{"compound": "tantalum vanadium molybdenum phosphide (TaV2MoP4)", "space_group": "Pmm2", "method": "PBEsol", "volume per atom [A^3/atom]": 13.9}